According to DFT-r2SCAN, Cd_Al or Cd_Ga at the AlAs/GaAs(001) interface (areal density 1.56 × 10¹⁴ cm⁻²) has an E_seg (relative to bulk GaAs) of 0.03 eV, an E_seg (relative to bulk AlAs) of -0.07 eV and a dopant energy in bulk AlAs relative to bulk GaAs of 0.10 eV.
According to DFT-r2SCAN, the In0.5Al0.5As/In0.5Ga0.5As(001) heterojunction with an interfacial N_As defect (areal density 1.44 × 10¹⁴ cm⁻²) has an E_seg (relative to bulk In0.5Ga0.5As) of -0.67 eV, an E_seg (relative to bulk In0.5Al0.5As) of -0.02 eV, a dopant energy in bulk In0.5Al0.5As relative to bulk In0.5Ga0.5As of -0.65 eV and a change in band lineup (In0.5Al0.5As minus In0.5Ga0.5As) of 0.02 eV.
At the DFT-r2SCAN level, PdSi(001)/Si(111) interface with P substituted for Si (areal density 1.3 × 10¹⁴ cm⁻²) (remark: a nearly equal site gives another shift; the reference site may not be converged; an idealized interface; this method failed its lab check) shows an E_seg (from bulk Si) of -0.69 eV, an E_seg (relative to bulk PdSi) of -0.97 eV and a dopant energy difference (PdSi interior minus Si interior) of 0.28 eV.
At the DFT-r2SCAN level, magnesium impurity on the gallium site at the ErAs(001)-on-GaAs(001) interface, arsenic-terminated (areal density 1.56 × 10¹⁴ cm⁻²) (remark: an idealized interface; this method failed its lab check on Si and Ge) shows an E_seg (relative to bulk GaAs) of -0.27 eV.
According to DFT-HSE06, cobalt substitution for platinum at the PtSi(001)/Si(001) interface (areal density 0.84 × 10¹⁴ cm⁻²) (remark: an idealized interface; the same calculation in r2SCAN failed its lab check) has an E_seg (relative to bulk PtSi) of 0.38 eV and a ΔΦBn (doped − undoped) of -0.02 eV.
At the DFT-r2SCAN level, F as an interstitial at the interface of NiGe(001) on Ge(001) (1.03×10¹⁴ per cm²) (remark: another sort of site lies lower; the contact is strongly strained; an idealized interface; this method failed its lab check) shows an E_seg (from bulk Ge) of -1.62 eV, an E_seg (relative to bulk NiGe) of -2.63 eV and a dopant energy difference (NiGe interior minus Ge interior) of 1.01 eV.
At the DFT-r2SCAN level, the Al0.25Ga0.75N/GaN(0001) heterojunction with an interfacial O_N defect (areal density 0.95 × 10¹⁴ cm⁻²) shows an E_seg (relative to bulk GaN) of 0.05 eV and an E_seg (relative to bulk Al0.25Ga0.75N) of 0.02 eV.
At the DFT-r2SCAN level, C substituting for Ge or Si at the interface between Si0.5Ge0.5 and the Ge(001) substrate (areal density 1.55 × 10¹⁴ cm⁻²) (remark: the alloy is an ordered stand-in) shows an E_seg (from bulk Ge) of -0.22 eV, an E_seg (relative to bulk Si0.5Ge0.5) of -0.06 eV, a dopant energy difference (Si0.5Ge0.5 interior minus Ge interior) of -0.16 eV and a change in the band offsets of Si0.5Ge0.5 relative to Ge of 0.01 eV.